Calculated properties

zinc blende AlAs [F-43m], Al_As defect, charge +4, atom: Al with 3 As at 2.63 Å and 6 Al at 2.85 to 3.24 Å, part of the defect by HSE06 ΔSCF on r2SCAN geometries (remark: such values missed their lab check, which had only other elements; one k-point can split like atoms by about 0.3 eV) -> Al 2p core-level binding energy shift from the defect-free crystal 2.05 eV